Be(0001) on VB(111) (CrB structure) | r²SCAN+rVV10 | work of separation W_sep: 4.63 J m-2 | work of adhesion (lesser of the work of separation and twice the metal surface energy): 3.99 J m-2 | equilibrium wetting angle θ_eq: 0 degrees | interface distance d_int: 1.42 Å
Sn(100) [I41/amd]/ScAlN2(100) [Pmc21] [wurtzite (11-20)] | r²SCAN+rVV10 | shortest interfacial contact distance: 2.19 Å | interfacial dipole shift: 2.09 eV